Computed values

monoclinic HfSeS in P21/m / r²SCAN+rVV10 / bulk modulus 35 GPa
tetragonal LuScSe2 in P4/mmm / GGA-PBEsol / bulk modulus 92 GPa
orthorhombic PbP2N4 in Ama2 / r²SCAN / bulk modulus 153 GPa
tetragonal TlInAl2As4 in I-4 / r²SCAN+rVV10 / bulk modulus 66 GPa
rhombohedral Ca4ZrN3 in R-3m / r²SCAN / bulk modulus 61 GPa
orthorhombic Pt7I8Br6 in Cmce / r²SCAN / bulk modulus 7 GPa
monoclinic TlGaO2 in C2 / r²SCAN+rVV10 / bulk modulus 72 GPa
monoclinic GeSiO4 in P2/c / r²SCAN / bulk modulus 294 GPa